Within rev-vdW-DF2, an ordered monolayer of the amine C18H39N (R-NH2 → RNH2*, R = octadecyl) on clean β-Ga2O3 (010) surface (4.37 molecules per nm², 3 per cell) (remark: includes a rearrangement of the surface) is found to have a N_gauche in the tails of 0 per cell, a mean number of adsorbate–substrate bonds of 1 per molecule and a mean bonding distance between nitrogen in the molecule and gallium in the surface of 2.03 Å.
Within ωB97M-V//r2SCAN+rVV10, the reaction O-H* + (O)2BCl* → (O)3B* + HCl (later ligand exchange; following O-H* + BCl3 → O-BCl2* + HCl and then O-H* + O-BCl2* → (O)2BCl* + HCl; the grafted B is bonded to two O and one OH of the surface) on hydroxylated α-Al2O3(0001), with 15.3 bridging OH per nm² (1.37 nm² cell) (remark: not checked against measurements) is found to have an overall reaction energy, products separated of 0.34 eV, a surface reaction energy excluding product desorption of -0.10 eV and a desorption energy E_des (gaseous product) of 0.44 eV.
an unsupported 8-cation-layer HfO2 (011) slab cleaved from the antipolar Pbca phase (indexed on a 10.0 × 5.2 × 5.0 Å cell, with 6 H2O taken up on each face per 72 Å² cell) was studied in LDA on r2SCAN+rVV10 geometries (remark: the same calculation in r2SCAN+rVV10 missed its lab check), where its E_surf (mean of both faces, relative to the crystal and free H2O at 0 K) equals -0.49 J m-2 and its adsorption energy per H2O relative to the bare film (negative if favorable) equals -1.924 eV.
gaseous Al(CF3)Cl2 (name: dichloro(trifluoromethyl)aluminium) was studied in G0W0@ωB97X-D3(BJ)//ωB97X-D3(BJ), where its binding energy of occupied level 1 counted down from the HOMO, degenerate levels counted once equals 12.2 eV.
thermal ALD of NiAl on Al-terminated NiAl(100) using Ni(CH2CHCH2)2, Al(CH3)2Cl and H2 in sequence (doses: 10 Pa for 2 s then 100 Pa for 10 s then 100 Pa for 10 s, with 5 s purges) was studied in a mean-field microkinetic model on optB88-vdW//rev-vdW-DF2 (worse than guessing on published processes) (remark: this model missed its lab check; growth from the precursor alone may be false; the model has no sink for the precursor's carbon, so any that stays limits growth; no growth of NiAl, with solid C favoured; that may be false, as this functional puts deposition too far uphill; the co-reactant alone keeps depositing its own metal), where its net GPC (Al, 300 °C) equals 0.00 atoms/nm², its net GPC (Ni, 300 °C) equals 0.00 atoms/nm², its net GPC (Al, 400 °C) equals 0.028 atoms/nm² and its net GPC (Ni, 400 °C) equals 0.018 atoms/nm².
A Ga atom (neighbours O at 1.80, 1.81, 1.87 and 1.94 Å; nearest metal Zn at 3.11 Å; 3.86 Å from the defect) at an O vacancy holding one H (charge 0; as H on metal; the missing O was bonded to 2 Ga and 2 Zn; nearest metals Ga at 1.7 Å, Ga at 1.9 Å, Zn at 2.2 Å, Zn at 2.4 Å and Zn at 3.5 Å) in amorphous Ga-Zn oxide (Ga:Zn = 1:1) was studied in HSE06 on r2SCAN geometries (remark: a learned potential made the glass; this form is never the stable one in HSE06), where its N_s↑ − N_s↓ in the atom's PAW sphere equals 0.003 electrons, its p component of the local spin magnetization in the PAW sphere equals 0.004 electrons and its net spin of d character in the atom's projector augmented-wave sphere equals 0.001 electrons.
An O atom (bonded to 2 In and 1 Ga; 3.11 Å from the defect) at an O vacancy holding one H (charge -1; as H on metal; the missing O was bonded to 1 In and 2 Ga; nearest metals In at 1.8 Å, Ga at 1.8 Å, Ga at 2.4 Å, Zn at 2.8 Å and In at 2.9 Å) in a-InGaZnO (In:Ga:Zn = 2:3:1) was studied in DFT (r2SCAN) (remark: such values missed their lab check; a learned potential made the glass; metals trap two of the electrons, and in HSE06 such forms are almost never as stable as charge +1), where its ¹⁷O quadrupolar coupling constant C_Q equals 5.06 MHz and its EFG asymmetry parameter η equals 0.14.
Within ωB97X-D3(BJ), the gas-phase abstraction Nb(CH3O)5 + Cl → Nb(CH3O)4(HCHO) + HCl is found to have a Hirshfeld atomic charge of niobium in product 1 of 1.00 e, a Cl-H distance (new bond, second product) of 1.28 Å, a Mayer bond index for the Cl-H bond formed in the second product of 0.99 and a Hirshfeld charge of the chlorine atom in the second product of -0.13 e.
An In atom (bonded to 5 O; 2.95 Å from the defect) at interstitial H (charge +1; as a hydroxyl; nearest metals Ga at 2.4 Å, In at 2.6 Å, In at 2.6 Å, In at 2.7 Å and In at 2.9 Å) in a-InGaO (In:Ga = 1:1) was studied in HSE06 on r2SCAN geometries (remark: such values missed their lab check, which had only other elements; a learned potential made the glass), where its ¹¹⁵In C_Q equals 300 MHz.
Within PBEsol on rescaled r2SCAN geometries, an extra O atom in amorphous Ni50Ta50 (mean over cells, most stable site half filled in equilibrium with ideal triplet O2 gas) (remark: not checked against measurements; the glass itself settled at a site, which makes this unsure; a most stable site has a host atom moved to another place, and a lower one may have been missed; a learned potential made the glass) is found to have a log₁₀ P (gas pressure P in bar) at 25 °C of -122.5, a log₁₀ P (gas pressure P in bar) at 100 °C of -95.9 and a log₁₀ P (gas pressure P in bar) at 400 °C of -49.1.
one H atom captured by and sitting in an O vacancy of amorphous SnO2 was studied in HSE06 (relaxed in HSE06) (remark: a learned potential made the glass; not checked against measurements; in r2SCAN it would probably ionise first at some sites), where its σ of the lowest single-hop energy barrier over sites, metal-bound H → hydroxyl, charge +1 equals 0.49 eV and its standard deviation of the easiest single hop's barrier height over sites, for H hopping from metal to metal in charge state +1 equals 0.80 eV.
Within DFT (r2SCAN), Ni incorporated on the B sublattice in c-boron nitride (net spin 2 μB at charge +1 and 3 μB at charge 0) (remark: such energies were too low in their lab check) is found to have a vertical emission energy for radiative capture of an electron by the defect in charge state +1 of 4.54 eV and a vertical photoionization energy for hole emission from charge state +1 of 0.46 eV.
Within PBEsol on HSE06 geometries, Nb incorporated on the Si sublattice in 4H-carborundum (P63mc) (4H polytype, charge 0, spin 1/2, on the quasi-cubic site of Si, about C1 symmetry) (remark: not fully relaxed) is found to have a sum of C atomic spin populations of 0.20 electrons, a sum of Nb atomic spin populations of 0.58 electrons and a sum of Si atomic spin populations of 0.22 electrons.
Within r2SCAN with HSE06 band edges, Ag on Ce's site in ceria (CeO2) (Fm-3m) (in the growth that favours it most, with chemical potentials relative to the elements of 0 eV for Ag and -8.97 eV for Ce) (remark: not checked against measurements) is found to have a formation energy in the +4 charge state with the Fermi level at the valence band maximum of 0.30 eV, a formation energy in the +3 charge state with the Fermi level at the valence band maximum of 1.77 eV, a formation energy in the +2 charge state with the Fermi level at the valence band maximum of 2.60 eV, a formation energy in the +1 charge state with the Fermi level at the valence band maximum of 3.60 eV, a formation energy in the 0 charge state with the Fermi level at the valence band maximum of 4.85 eV and a formation energy in the -1 charge state with the Fermi level at the valence band maximum of 5.69 eV.
the antipolar Pbca phase of Hf0.5Zr0.5O2 with Be substituted on 3.12% of the cation sites and 1.56% of the O sites vacant for charge compensation (clamped to the polar phase's (111) plane at +2% biaxial strain, in its own lowest orientation, one quasi-random Zr16Hf15BeO63 cell) was studied in HSE06 on r2SCAN+rVV10 geometries (remark: not checked against measurements), where its calculated bandgap (counting any defect levels) equals 5.44 eV.
The etch step HF(g) → F (on 1 In) + H (on 1 O) (HF splitting its H-F bond, starting over In and O) on fluorinated bixbyite In2O3(111) with 10.1 F/nm² (1.78 nm² cell) was studied in transition-state theory on r2SCAN+rVV10 (remark: not checked against measurements; a higher saddle may lie on the way; the surface has many forms, and lower ones may exist), where its log10 of the first-order rate constant in s⁻¹ for reaction of the adsorbed reactant at 25 °C equals 2.8, its log10 of the first-order rate constant in s⁻¹ for reaction of the adsorbed reactant at 250 °C equals 7.2 and its log10 of the first-order rate constant in s⁻¹ for reaction of the adsorbed reactant at 600 °C equals 9.5.
an O vacancy near the interface of SiO2 on the polar faces of Al0.25Ga0.75N (2.7 Å into the amorphous SiO2 from interface 2, the N face, (000-1), of Al0.25Ga0.75N against SiO2, at a site bonded to 2 Si) was studied in hybrid DFT (HSE06) (remark: one site in one model; a metastable level; not converged with the cell's size; this method missed its lab check; includes rebonding), where its vertical charge transition level above the Al0.25Ga0.75N VBM (charge 0 → +1) equals 0.53 eV, its ionic relaxation energy in charge state +1 after a vertical transition from charge state 0 equals 2.05 eV and its mass-weighted structural difference between the equilibrium geometries in charge states +1 and 0 equals 8.0 amu^½ Å.
A random distribution of Cl on the Rh sublattice of rhodium aluminide (Pm-3m) (11.8 per 100 lattice sites, or 24% of the Rh sites) was studied in DFT (PBEsol) (remark: the lattice partly rebuilt itself on relaxing; a cell changed shape, which a film might not allow; not fully relaxed), where its theoretical density equals 6.45 g/cm3 and its (V − V_perfect)/V_perfect at equal number of lattice sites (uncertainty ≥ 0.5 pp) equals 11.9 %.
an N vacancy near the interface of SiO2 deposited on the polar faces of GaN (3.9 Å into the GaN from interface 1, the Ga face, (0001), of GaN against SiO2) was studied in DFT (r2SCAN) (remark: one site in one model; a metastable level in HSE06; the same calculation in HSE06 missed its lab check), where its (+3/+2) charge transition level above the VBM of GaN equals 0.00 eV.
Within LAK on r2SCAN geometries, InP (space group F-43m) doped with 6.1×10²⁰ cm⁻³ Hg occupying 3.12% of the In sublattice (periodic array of neutral dopants, at the undoped r2SCAN+rVV10 lattice, no spin-orbit coupling) (remark: not checked against measurements) is found to have a rigid-band Fermi energy measured downward from the valence band edge of the dopant-free host at matched hole density of 0.166 eV and a rigid-band DOS at E_F of the host at the same p-type carrier concentration of 5.7e+21 per eV per cm³.
Within B3LYP-D4/C-PCM, the third intermediate in the aqueous cleavage of the Si-N bond of Si(NH2)F2-NHSiH3 (a cluster model of silicon nitride) by F⁻ with NH4⁺ (3 further explicit waters, etchant at 1 mol/L, its parts already together, associative path; at this point: adduct) is found to have an interatomic distance r(Si-N) for the bond to the departing group of 1.822 Å, an interatomic distance between Si and O in the new bond of 1.753 Å and a new bond–leaving group bond angle of 95 deg.
Within LAK on r2SCAN geometries, an O atom (bonded to 1 Ga and 2 Zn; 3.60 Å from the defect) at interstitial H (charge -1; as H on metal; nearest metals Zn at 1.6 Å, Ga at 1.7 Å, Ga at 3.1 Å, Zn at 3.2 Å and Zn at 3.4 Å) in a-GaZnO (Ga:Zn = 1:5) (remark: such values missed their lab check; a learned potential made the glass; usually not the lowest form at this charge) is found to have a ¹⁷O quadrupolar coupling constant C_Q of 3.92 MHz.
Within RPBE on r2SCAN+rVV10 geometries, a shorted capacitor of polar (Pca21) HfO2 (001) between W(110) electrodes (8 cation planes thick, bcc W strained to fit the film, abrupt single-domain model, polarization counted from cubic fluorite, with 1/2 O removed for each outermost cation at its top interface) (remark: not checked against measurements) is found to have a difference in electron barrier height averaged over both contacts (upward minus downward polarisation) of -0.48 eV and a [E(P↑) − E(P↓)]/A of 0.29 J m-2.
An O atom (bonded to 1 In, 1 Ga and 2 Zn; 2.76 Å from the defect) at an O vacancy with one H 2.3 Å away (charge -1; as H on metal; the missing O was bonded to 3 In and 1 Ga; the metals nearest to the vacant site are In at 1.9 Å, In at 1.9 Å, Ga at 2.1 Å, In at 2.6 Å and Ga at 3.6 Å) in amorphous form of InGaZnO4 was studied in LAK on r2SCAN geometries (remark: such values missed their lab check; a learned potential made the glass; it may ionize in a larger cell; metals trap two of the electrons, and in HSE06 such forms are almost never as stable as charge +1), where its ¹⁷O quadrupolar coupling constant C_Q equals 1.43 MHz.